[r²SCAN] amorphous InGaZnO4 with a low mass density of 5.53 g cm⁻³, O atom (bonded to 2 In and 2 Ga at 1.89 to 2.39 Å), defect-free quenched configuration #5 (remark: such values missed their lab check; a learned potential made the glass): C_Q(¹⁷O) = 3.24 MHz, η_Q = 0.28